DFT results

NiIrF6 (space group No. 163) was studied in r2SCAN+U, where its magnetisation equals 0.37 T.

C16H18O2 (space group No. 43) was studied in r2SCAN+rVV10, where its mean Bader charge (C) equals 0.10 e, its mean Bader charge (H) equals 0.04 e and its mean Bader charge (O) equals -1.16 e.

MgZrRhIn (space group No. 216) was studied in r2SCAN + SOC, where its valence spin splitting equals 0.00 meV, its valence spin splitting coefficient α equals 0.08 eV Å, its conduction spin splitting equals 0.00 meV and its conduction spin splitting coefficient α equals 0.06 eV Å.

Within DFT-r2SCAN, Zr4CuAl (space group No. 97) is found to have a states at the Fermi level of 0.68 per eV per atom.

Within DFT-r2SCAN, C49 TiGe2 is found to have a states at the Fermi level of 0.26 per eV per atom.

Ag3PuCl2F6 (space group No. 12) was studied in r2SCAN+U, where its volume equals 19 Å³ per atom.

Within DFT-r2SCAN, La3Ga3Al8 (space group No. 71) is found to have a states at the Fermi level per eV per atom of its element (La 5d) of 0.33, a states at the Fermi level per eV per atom of its element (La 4f) of 0.11, a states at the Fermi level per eV per atom of its element (Ga 4s) of 0.088, a states at the Fermi level per eV per atom of its element (Ga 4p) of 0.18 and a states at the Fermi level per eV per atom of its element (Al 3p) of 0.17.

Within r2SCAN+rVV10, Cs2ReBr6 (space group Fm-3m) is found to have a net magnetic moment of 0.0 μB per atom.

Pr2AuP3 (space group No. 62) was studied in DFT-r2SCAN, where its nearest neighbours (P–P) equals 2.19 Å, its nearest neighbours (Au–P) equals 2.45 Å and its nearest neighbours (Pr–P) equals 2.96 Å.

Sc3Ag4Si4 (space group Immm) was studied in DFT-r2SCAN, where its interband ε2 (0.5 eV) equals 31, its interband ε2 (0.75 eV) equals 21, its interband ε2 (1 eV) equals 19, its interband ε2 (1.25 eV) equals 18, its interband ε2 (1.5 eV) equals 19 and its interband ε2 (2 eV) equals 24.

Within DFT-r2SCAN, Ti2Fe3Sn (space group No. 194) is found to have an absorption of a small sphere in water (400 to 700 nm) of 14 μm²/μm³ and an absorption of a small sphere in water (700 to 1350 nm) of 4.2 μm²/μm³.

Mg2Pd2Ga (space group C2/c) was studied in DFT-r2SCAN, where its theoretical band gap equals 0.0 eV.

Rb2LiCaBr5 (space group Cmc21) was studied in r2SCAN+rVV10, where its formation energy equals -2.1 eV per atom.

Within r2SCAN+rVV10, Ba2Ni (space group No. 12) is found to have a volume of 43 Å³ per atom.

Within DFT-r2SCAN, La2ScPt4Al3 (space group No. 115) is found to have a states at the Fermi level per eV per atom of its element (La 5d) of 0.90, a states at the Fermi level per eV per atom of its element (La 4f) of 0.10, a states at the Fermi level per eV per atom of its element (Sc 3d) of 0.76, a states at the Fermi level per eV per atom of its element (Pt 5d) of 0.28 and a states at the Fermi level per eV per atom of its element (Al 3p) of 0.57.

Within DFT-r2SCAN, Rh4PtZn2Sn (space group No. 123) is found to have an interband ε2 (0.5 eV) of 62, an interband ε2 (0.75 eV) of 53, an interband ε2 (1 eV) of 52, an interband ε2 (1.25 eV) of 37, an interband ε2 (1.5 eV) of 35 and an interband ε2 (2 eV) of 27.